Calculated properties

crystal & space group & system & theory & remark & result \\
\hline
wurtzite GaN & P63mc & interstitial N, charge 0, Cs symmetry & HSE06 at r²SCAN's lattice & - & bond length N-N (at the defect) 1.341 Å \\
HfO2 (amorphous, 6.7 surface OH per nm²) & - & N atom (bonded to N and O) of intact adsorbed N2O, adsorbed at a surface density of 0.84 × 10¹⁴ per cm² & r²SCAN+rVV10 & one small patch, and a learned potential made the glass & bond length N-N 1.13 Å; bond length N-O 1.18 Å; height above the adsorbate-free surface's top heavy atom -0.9 Å \\
H–Si(100)(2×1) with one Si–H bond per dimer atom & - & N atom (in N2, which has no bond to the surface; bonded to N; one of 2 alike) of reacted N2O (split into N2 (with no bond to the surface) and O (on Si)), adsorbed at a surface density of 0.85 × 10¹⁴ per cm² & r²SCAN+rVV10 & other products may be lower & bond length N-N 1.09 Å; height above the adsorbate-free surface's top heavy atom 3.5 Å \\
bare RuAl(110) & - & N atom (in N2; bonded to N) of reacted N2O (split into N2 (on Ru) and O (on Al and Ru)), coverage 1.00 per nm² & r²SCAN+rVV10 & other products may be lower & bond length N-N 1.11 Å; height above the adsorbate-free surface's top heavy atom 3.2 Å \\
bare Rh(111) & - & N atom (bonded to N and C, and to Rh of the surface) of intact adsorbed benzotriazole, coverage 1.01 per nm² & r²SCAN+rVV10 & - & bond length N-N 1.38 Å; bond length N-C 1.38 Å; bond length N-Rh (to the surface) 2.19 Å; height above the adsorbate-free surface's top heavy atom 2.0 Å \\
Mo(110), with half a layer of O in threefold hollows (2×1) & - & N atom (bonded to N, and to 2 Mo of the surface) of intact adsorbed N2O, coverage 0.89 per nm² & r²SCAN+rVV10 & at best metastable, as a reacted form is lower & bond length N-N 1.33 Å; shortest bond length N-Mo (to the surface) 2.07 Å; longest bond length N-Mo (to the surface) 2.08 Å; height above the adsorbate-free surface's top heavy atom 0.4 Å \\
amorphous Al2O3 with a surface fluorine density of 7.2 nm⁻² & - & N atom (bonded to N) of intact adsorbed N2O, adsorbed at a surface density of 0.90 × 10¹⁴ per cm² & r²SCAN+rVV10 & one small patch, and a learned potential made the glass; the surface is metastable, as it has a lower form & bond length N-N 1.11 Å; height above the adsorbate-free surface's top heavy atom 1.5 Å \\
beta-Si3N4 & P6_3/m & N_i, charge state +2, Cs symmetry & PBEsol at r²SCAN's lattice & - & bond length N-N (at the defect) 1.185 Å \\
hydroxylated m-ZrO2(-111) slab with 4.5 bridge-bonded OH per nm² of surface & - & N atom (in C6H4N3; bonded to N and C; accepting an H bond from O) of reacted benzotriazole (split into C6H4N3 (on Zr) and H (on O)), adsorbed at a surface density of 0.75 × 10¹⁴ per cm² & r²SCAN+rVV10 & other products may be lower & bond length N-N 1.32 Å; bond length N-C 1.36 Å; hydrogen-bond length from H to its acceptor (accepted from O) 1.67 Å; height above the adsorbate-free surface's top heavy atom 1.5 Å \\
α-cristobalite SiO2(101) with 4.9 Si-CH3 per nm² & - & N atom (in N2O; bonded to N, and to C of the surface) of reacted N2O (turned into CH3N2O (with CH3 from the slab, on Si)), coverage 0.61 per nm² & r²SCAN+rVV10 & other products may be lower & bond length N-N 1.20 Å; bond length N-C (to the surface) 1.46 Å; height above the adsorbate-free surface's top heavy atom 1.2 Å \\